Calculated properties

We ran PBEsol on B2 Co1 Mn1 (space group Pmc2_1) (at 6 GPa) and found that its bulk modulus B is 326 GPa. We ran r2SCAN on Ga2 Se4 Zn1 (space group Fd-3m) (uniaxially strained by -4.5% along [110]) and found that its strain-induced change in total energy is 12.81 meV atom⁻¹ and its axial stress under uniaxial loading (tensile positive) is -4.335 GPa. We ran r²SCAN-L on Mo4 Nb3 W2 (space group P-3m1) and found that its ΔEf is -0.1 eV/atom. When Ga1 S1 Se1 Tl1 (space group P3m1) (uniaxially strained by +2.25% along [1-100]) is calculated with rev-vdW-DF2, the volume is 26 Å3/atom. When Cs2FeH4 (space group I4/mmm) is calculated with PBEsol, the volume is 23 Å3/atom. When C3 Ge4 Si5 (space group Pm) (at 4 GPa) is calculated with HSE06, the volume is 15 Å3/atom. We ran r2SCAN on Fe3 Ge2 (space group R-3m) (120° spin structure) and found that its density of electronic states g(E) within roughly 0.2 eV on either side of the Fermi level is 0.734 states/eV per atom and its largest on-site spin moment is 2.199 μB. When S4 Se6 Sn4 Zr1 (space group P3m1) is calculated with r²SCAN+D3(BJ), the ΔEf is -0.7 eV/atom.